At the scalar-relativistic CCSD(T) level, the Mg + Nb system (two neutral atoms in free space) (classical trajectories on the repulsive branch of the lowest potential curve found, at the stated c.m. energy) (remark: not checked against measurements; less sure, as one determinant describes the pair poorly) shows a diffusion cross section at 300 eV of 2.06 Å², a diffusion cross section at 1000 eV of 0.997 Å² and a diffusion cross section at 3000 eV of 0.468 Å².